Formula & Case & Method & Remark & Result \\
\hline
OH-terminated amorphous SiO2 (4.1 OH nm⁻²) & reaction O-H* + HfCp(NMe2)3 → O-Hf(C5H5)(NMe2)2* + HNMe2 (HfCp(NMe2)3 = (cyclopentadienyl)tris(dimethylamido)hafnium) at a full inhibitor layer of bis(dimethylamino)dimethylsilane (bound by SiMe2(NMe2)2 + H* → SiC4H12N* + C2H7N; 2.1 per nm²), less one molecule per cell,, A = 1.45 nm² per cell & ωB97M-V//r²SCAN+rVV10 & not checked against measurements; one patch of a glass that a learned potential made; the reference layer relaxed to a lower form; the slab has a lower form & ETS relative to the separated reactants -0.83 eV; activation energy from the adsorbed state 0.15 eV; increase in TS energy caused by the inhibitor, relative to the uninhibited surface, each at its best site 0.88 eV; E(adsorbed products) − E(separated reactants) -2.19 eV; energy of the separated products relative to the separated reactants -1.58 eV \\
a-Si3N4 slab terminated by NH2 (4.3 nm⁻²) and NH (4.3 nm⁻²) & reaction N-[C3H7Cl2Si]* + HfCl4 → N-HfCl3* + [C3H7Cl2Si]Cl at a full inhibitor layer of trichloro(propyl)silane (bound by Si(nPr)Cl3 + H* → SiC3H7Cl2* + HCl; 2.6 per nm²), A = 1.16 nm² per cell & optB88-vdW//r²SCAN+rVV10 & not checked against measurements; a higher saddle may lie on the way; its edge-sharing tetrahedra may be unusually reactive; one patch of a glass that a learned potential made; the slab has a lower form & ETS relative to the separated reactants 2.32 eV; activation energy from the adsorbed state 3.13 eV \\
clean Ru(0001) surface & reaction [C4H7O2]* + HfCl4 → Cl* + [C4H7O2]HfCl3* at a full inhibitor layer of butanoic acid (bound by nPrCOOH → C4H7O2* + ½ H2; 6.3 per nm²), less one molecule per cell,, A = 1.57 nm² per cell & r²SCAN+rVV10 & not checked against measurements; from a constrained structure, not a true saddle; the top may be a constrained point on the way into the layer & ETS relative to the separated reactants 1.12 eV \\
clean W(110) surface & reaction [C6H5N]H* + Ta(NtBu)(NMe2)3 → [C6H5N]Ta(NtBu)(NMe2)2* + HNMe2 (Ta(NtBu)(NMe2)3 = (tert-butylimido)tris(dimethylamido)tantalum) at a full inhibitor layer of aniline (bound by aniline → C6H6N* + ½ H2; 2.0 per nm²), A = 1.48 nm² per cell & r²SCAN+rVV10 & not checked against measurements & ETS relative to the separated reactants -0.26 eV; activation energy from the adsorbed state 0.89 eV; E(adsorbed products) − E(separated reactants) -1.52 eV; energy of the separated products relative to the separated reactants -1.02 eV \\
OH-terminated amorphous HfO2 (6.7 OH nm⁻²) & reaction O-[C3H9Si]* + Hf(NMe2)4 → O-Hf(NMe2)3* + [C3H9Si]NMe2 (Hf(NMe2)4 = tetrakis(dimethylamido)hafnium) at a full inhibitor layer of (diethylamino)trimethylsilane (bound by SiMe3(NEt2) + H* → SiC3H9* + C4H11N; 2.5 per nm²), A = 1.19 nm² per cell & HSE06-D3(BJ)//r²SCAN+rVV10 & not checked against measurements; an unconfirmed saddle; one patch of a glass that a learned potential made; other bonds change too & ETS relative to the separated reactants 0.89 eV; activation energy from the adsorbed state 1.89 eV \\
OH-terminated amorphous Al2O3 (7.2 OH nm⁻²) & reaction O-H* + MoO2Cl2 → O-MoO2Cl* + HCl at a full inhibitor layer of bis(dimethylamino)dimethylsilane (bound by SiMe2(NMe2)2 + H* → SiC4H12N* + C2H7N; 1.8 per nm²), A = 1.11 nm² per cell & r²SCAN+rVV10 & not checked against measurements; one patch of a glass that a learned potential made; the slab has a lower form & ETS relative to the separated reactants -0.33 eV; activation energy from the adsorbed state 1.17 eV; E(adsorbed products) − E(separated reactants) -0.84 eV; energy of the separated products relative to the separated reactants -0.74 eV \\